the Ag2Ca4Sr(001) surface (P21/m) (8.2 Å thick) was studied in PET-OMat-S (machine-learned potential), where its surface energy equals 0.4 J/m².

the AgAu6Sn8(0001) surface (R-3) (12.5 Å thick) was studied in HISS (remark: doubtful: it includes the strain energy of another functional's geometry), where its surface energy equals 0.3 J/m².

The (100) surface of WFe2Ni (I-4m2) (3.6 Å film) was studied in SOGGA (remark: doubtful: it includes the strain energy of another functional's geometry), where its surface energy equals 3.5 J/m².

Within mBEEF, the CdFrP(100) surface (P4/nmm) (6.7 Å thick) (remark: doubtful: it includes the strain energy of another functional's geometry) is found to have a surface energy of 0.3 J/m².